First-principles data

| Crystal | Space group | System | Theory | Result |
|---|---|---|---|---|
| MoTaW4 | Cmmm, #65 | - | PBEsol+DMFT | largest lasting moment of a d shell in the paramagnet 0.034 μB; largest instantaneous moment of a d shell 1.727 μB; mass enhancement of the quasiparticles 1.017 |
| Sc2CoAg | P4/mmm, #123 | P = 1.5 GPa | PBEsol+DMFT | largest lasting moment of a d shell in the paramagnet 0.408 μB; largest instantaneous moment of a d shell 1.481 μB; mass enhancement of the quasiparticles 1.401 |
| RuPt | P4/mmm, #123 | - | PBEsol+DMFT | largest lasting moment of a d shell in the paramagnet 0.257 μB; largest instantaneous moment of a d shell 1.620 μB; mass enhancement of the quasiparticles 1.203 |
| CaCrMnP2 | I-4m2 | +1.5% biaxial strain in the (100) plane | PBEsol+DMFT | largest lasting moment of a d shell in the paramagnet 1.595 μB; largest instantaneous moment of a d shell 2.393 μB |
| SrPbCu2O2S2 | P3m1, #156 | - | PBEsol+DMFT | largest lasting moment of a d shell in the paramagnet 0.082 μB; largest instantaneous moment of a d shell 0.640 μB; mass enhancement of the quasiparticles 1.093 |
| Sr2RuAuSi2 | P-4m2, #115 | - | PBEsol+DMFT | largest lasting moment of a d shell in the paramagnet 0.062 μB; largest instantaneous moment of a d shell 1.409 μB; mass enhancement of the quasiparticles 1.036 |
| TiS | P63/mmc | -1.2% uniaxial strain along [1-100] | PBEsol+DMFT | largest lasting moment of a d shell in the paramagnet 0.181 μB; largest instantaneous moment of a d shell 1.619 μB; mass enhancement of the quasiparticles 1.278 |
| CuSiSO2 | Pmc21, #26 | P = 2 GPa | PBEsol+DMFT | largest lasting moment of a d shell in the paramagnet 0.050 μB; largest instantaneous moment of a d shell 0.405 μB; mass enhancement of the quasiparticles 1.026 |
| CaZrCo2 | P4/mmm, #123 | - | PBEsol+DMFT | largest lasting moment of a d shell in the paramagnet 0.350 μB; largest instantaneous moment of a d shell 1.429 μB; mass enhancement of the quasiparticles 1.742 |
| 3R-NbSe2 | R3m | - | PBEsol+DMFT | largest lasting moment of a d shell in the paramagnet 0.277 μB; largest instantaneous moment of a d shell 1.713 μB; mass enhancement of the quasiparticles 1.192 |
| Ni2AgGa2 | P-3m1, #164 | constrained to the Pt2AgGa2 lattice | PBEsol+DMFT | largest lasting moment of a d shell in the paramagnet 0.088 μB; largest instantaneous moment of a d shell 0.993 μB; mass enhancement of the quasiparticles 1.384 |
| Zr2TiAg | P42/mmc, #131 | - | PBEsol+DMFT | largest lasting moment of a d shell in the paramagnet 0.450 μB; largest instantaneous moment of a d shell 1.710 μB; mass enhancement of the quasiparticles 1.208 |
| LuCo4Ga | F-43m | - | PBEsol+DMFT | largest lasting moment of a d shell in the paramagnet 0.601 μB; largest instantaneous moment of a d shell 1.536 μB; mass enhancement of the quasiparticles 1.991 |
| ordered Ta0.25Nb0.75C | I4/mmm, #139 | - | PBEsol+DMFT | largest lasting moment of a d shell in the paramagnet 0.025 μB; largest instantaneous moment of a d shell 1.653 μB; mass enhancement of the quasiparticles 1.046 |
| NiAs-type niobium monosulfide | - | starting model isostructural with NiAs | PBEsol+DMFT | largest lasting moment of a d shell in the paramagnet 0.118 μB; largest instantaneous moment of a d shell 1.687 μB; mass enhancement of the quasiparticles 1.111 |
| ZrNi4Ga | F-43m, #216 | - | PBEsol+DMFT | largest lasting moment of a d shell in the paramagnet 0.081 μB; largest instantaneous moment of a d shell 1.025 μB; mass enhancement of the quasiparticles 1.399 |